[HSE06 hybrid DFT] BeCs2O2 in I4/mmm, #139: E_form = -1.74 eV atom⁻¹
[GGA-PBEsol] AgO2Rb5Te in P4/mmm, #123: static k value = 8.1
[PET-OMAD-S (machine-learned potential)] AgCu8 in I4/mmm, #139: E_form = 0.04 eV atom⁻¹
[r2SCAN meta-GGA] GaIrSrTi in F-43m, #216: harmonic average of the effective mass of holes over crystal directions = 0.482 m_e
[PBEsol+DMFT] Mo2NiPtTi8 in I4/mmm, #139, (100) plane strained biaxially by -0.75%: calculated band gap = 0.00 eV
[optB88-vdW] HfMoSe2Te2 in P-6m2, #187: calculated band gap = 0.00 eV
[DFT-LDA] GeSb2Se4 in R-3m, #166, P = 1 GPa: cell volume per atom = 23.8 Å^3/atom
[GGA-PBEsol] EuCoGe3 in I4mm: lowest zone-center optical phonon frequency (negative if imaginary) = 99.04 cm^-1
[rVV10] Zn6Te5S in Cm: cell volume per atom = 27.7 Å^3/atom
[r2SCAN meta-GGA] CdCu2Mg in Fm-3m, #225, cell parameters taken from MgCu2In: average nearest-neighbor distance = 2.727 Å, ⟨d⟩ from the Cd site to its 8 NNs = 2.727 Å
[HSE06 hybrid DFT] BiCs2PSr2 in P4mm, #99, (100) plane strained biaxially by -1.5%: calculated band gap = 1.56 eV
[r2SCAN meta-GGA] CsH4N2Rb in Pm, #6: static k value = 19.7
[GGA-PBEsol] Au2SbSn in Pm, #6: E_form = -0.12 eV atom⁻¹
[HSE06 hybrid DFT] AuNiPb2 in P-3m1, #164, (10-10) plane strained biaxially by -2.4%: average DOS within approximately ±0.2 eV of the Fermi level = 0.423 states/eV per atom, mean magnitude of the group velocity on the Fermi surface = 9.258 10⁵ m/s, half-trace of the in-plane stress tensor (compression negative) = -2.203 GPa
[GGA-PBEsol] Al7Rh in P4/mmm, #123: cell volume per atom = 15.2 Å^3/atom
[r2SCAN+D3(BJ)-ATM] layered LiNbO2, -1% [11-20] uniaxial strain (remark: without LO-TO splitting): highest Γ-point phonon frequency = 726 cm^-1
[GGA-PBEsol] AlIn2N4Sc in Amm2, #38: calculated band gap = 1.30 eV
[SevenNet-l3i5 (machine-learned potential)] BiEr2Te in R-3m, #166: bulk modulus K = 53 GPa
[BLYP] BaCdO6SrTe in Cm, #8: average electron effective mass = 0.38 m_e
[r2SCAN meta-GGA] Nb2TaW5 in I4/mmm, #139: E_form = -0.07 eV atom⁻¹
[MACE-MPA-0 (machine-learned potential)] Cd2SSe3Sn2 in Pmm2, #25, cell parameters taken from Pb2Sn2SSe3: lowest zone-center optical phonon frequency (negative if imaginary) = -127.5 cm^-1
[GGA-PBEsol] N2NbZr in Pmma, #51: average DOS within approximately ±0.2 eV of the Fermi level = 0.435 states/eV per atom, Voigt–Reuss–Hill shear modulus = 164.3 GPa, modulus of elasticity (Hill average) = 416.2 GPa, Hill-averaged Poisson ratio = 0.267, v_L (polycrystal) = 8.062 km s⁻¹, transverse sound velocity v_t of the polycrystalline aggregate = 4.546 km s⁻¹
[r2SCAN meta-GGA] Fr5CuO2Se in P4/mmm: volumetric mass density = 6.145 g/cm3, average nearest-neighbor distance = 2.723 Å, unit-cell parameter a = 6.032 Å, unit-cell edge length c = 9.578 Å, ⟨d⟩ from the Se site to its 12 NNs = 4.058 Å
[GGA-PBEsol] AgGaHg2Te4 in I-42m, #121: cell volume per atom = 32.1 Å^3/atom